First-principles data

According to LAK on r2SCAN geometries, an In atom (with a share of the trapped electrons; neighbours O at 2.15, 2.15, 2.16, 2.30 and 2.44 Å; nearest metal In at 3.12 Å; 4.74 Å from the defect) at interstitial H (charge -1; as a hydroxyl; nearest metals In at 2.6 Å, In at 2.6 Å, In at 3.2 Å, Ga at 3.2 Å and In at 3.3 Å) in amorphous In-Ga oxide (In:Ga = 3:1) (remark: such values missed their lab check, which had only other elements; a learned potential made the glass; it may ionize in a larger cell; metals trap two of the electrons, and in HSE06 such forms are almost never as stable as charge +1; the sign means little, as η is near 1) has a quadrupole coupling C_Q of ¹¹⁵In of -94 MHz and a field-gradient asymmetry η of 0.67. At the HSE06 on r2SCAN geometries level, an In atom (bonded to 6 O at 2.13 to 2.35 Å) in low-density a-InGaZnO4 (ρ = 5.24 g/cm³) (melt-quench model no. 7, without defects) (remark: such values missed their lab check, which had only other elements; a learned potential made the glass) shows a quadrupole coupling C_Q of ¹¹⁵In of -173 MHz. At the r2SCAN level, an In atom (with a share of the trapped electrons; neighbours O at 2.13, 2.14 and 2.25 Å; nearest metal In at 2.82 Å; 4.56 Å from the defect) at interstitial H (charge -1; as a hydroxyl; nearest metals Zn at 2.4 Å, Ga at 2.5 Å, In at 2.7 Å, In at 2.7 Å and In at 2.7 Å) in amorphous In-Ga-Zn oxide (In:Ga:Zn = 2:1:3) (remark: such values missed their lab check, which had only other elements; a learned potential made the glass; metals trap two of the electrons, and in HSE06 such forms are almost never as stable as charge +1; includes a lasting rearrangement of the glass; the sign means little, as η is near 1) shows a quadrupole coupling C_Q of ¹¹⁵In of -289 MHz and a field-gradient asymmetry η of 0.94. At the r2SCAN with semicore states level, an In atom (bonded to 6 O at 2.08 to 2.35 Å) (the lower in coupling of 2 such) in amorphous InGaO_x (In/Ga = 2/1) (melt-quench model no. 2, without defects) (remark: such values missed their lab check, which had only other elements; a learned potential made the glass) shows a quadrupole coupling C_Q of ¹¹⁵In of 217 MHz.